SnGeS3 (#11) by rev-vdW-DF2 -> calculated difference between the minimum direct gap and the fundamental band gap of the freestanding monolayer 0.00 eV, single-layer E_vac − E_VBM (E_vac − EF for a metal) 6.07 eV, ΔE_vac across an isolated layer 0.67 eV, calculated Eg(monolayer) − Eg(bulk) 0.94 eV, net sheet magnetisation of a free-standing layer 0 μB per nm²
CrZrSe3F (#11) by r2SCAN+rVV10 -> calculated difference between the minimum direct gap and the fundamental band gap of the freestanding monolayer 0.11 eV, single-layer E_vac − E_VBM (E_vac − EF for a metal) 5.64 eV, ΔE_vac across an isolated layer 0.00 eV, calculated Eg(monolayer) − Eg(bulk) 0.21 eV, net sheet magnetisation of a free-standing layer 13.8 μB per nm²
alpha-GeSe (#62) by optB86b-vdW -> calculated difference between the minimum direct gap and the fundamental band gap of the freestanding monolayer 0.01 eV, single-layer E_vac − E_VBM (E_vac − EF for a metal) 4.61 eV, ΔE_vac across an isolated layer 0.00 eV, calculated Eg(monolayer) − Eg(bulk) 0.49 eV, net sheet magnetisation of a free-standing layer 0 μB per nm²